First-principles data

formula & space group & case & method & result \\
\hline
open-framework Si (Si24) & Cmcm & +1.6% uniaxial strain along [010] & SevenNet-l3i5 (machine-learned potential) & softest optical mode frequency at q = 0 (negative if unstable) 58.79 cm-1 \\
Ba2InO3F & P4/nmm & +2% biaxial strain in the (001) plane, other dimensions held & DFT-r2SCAN & softest optical mode frequency at q = 0 (negative if unstable) 40.52 cm-1; average electronic part of the relative permittivity 3.602; long-wavelength index of refraction (isotropic average) 1.898; Δn (n$_{e}$ − n$_{o}$) -0.060 \\
ReRbCl$_{6}$ & R-3, rhombohedral & - & SevenNet-0 (machine-learned potential) & softest optical mode frequency at q = 0 (negative if unstable) 25.68 cm-1 \\
LiRhIn2 & Fm-3m & - & MACE-MPA-0 (machine-learned potential) & softest optical mode frequency at q = 0 (negative if unstable) 117.0 cm-1 \\